DFT results

At the r²SCAN level, vanadium on the zinc site in zinc-blende SZn (space group F$\bar{4}$3m) shows a d$_{min}$(V–S), q = +1 of 2.34 Å, a displacement of V from the lattice site in charge state +1 of 0.04 Å, a d$_{min}$(V–S), q = 0 of 2.41 Å and a displacement of V from the lattice site in charge state 0 of 0.12 Å.